- iron orthoniobate (space group C2/m): r2SCAN+U energy above competing phases -17 meV/atom
- Ba2AgP (space group Fm-3m): DFT-HSE06 energy of formation -0.71 eV/atom
- SrV10O15 (space group Cmce): r2SCAN+U, with HSE06's ε∞ highest vibration at Γ, with the longitudinal shift 712 cm⁻¹, largest principal refractive index 3.14
- NiV2Se6 (space group C2/m): DFT-r2SCAN volume 20.8 Å³/atom
- Cs4MgBi2 (space group P2_1/c), (011) surface: DFT-r2SCAN ionization energy 2.08 eV
- stannite Cu2CdSnTe4: HSE06+D3 computed least direct gap 0.88 eV, density 6.25 g/cm³; vs experiment: density = 6.127 g/cm³ (stannite, 300 K, X-ray)
- lithium tungsten oxide (space group C2): r2SCANh energy of formation -2.35 eV/atom; vs experiment: Li2WO4 (trigonal, R-3): formation enthalpy = -1604 kJ/mol
- V2SiSe4 (space group Pnma): DFT-r2SCAN largest atomic moment 2.48 μB, magnetisation 0.00 T, lead of parallel spins over the best other order -8 meV per magnetic atom
- SnGe4Si2 (space group P-1): DFT-r2SCAN density 4.71 g/cm³, energy above competing phases 46 meV/atom, cohesive energy 3.97 eV/atom
- silicon nitride (space group P3): DFT-r2SCAN density 3.19 g/cm³, energy above competing phases 24 meV/atom, cohesive energy 6.00 eV/atom; vs experiment: Si3N4 (hexagonal): cohesive energy = 5.93 eV per atom (atomization energy from thermochemical data at 298 K); Si3N4 (β, P63/m): density = 3.19 g/cm³ (x-ray diffraction)
- LaAlTeO6 (space group P-6c2): DFT-r2SCAN net moment 0.00 μB/atom
- ScHfTa2Nb2O3N7 (space group Cm): r2SCAN with the gap of HSE06, with independent particles film's extinction coefficient k at 248 nm 1.50, film's refractive index n at 248 nm 2.93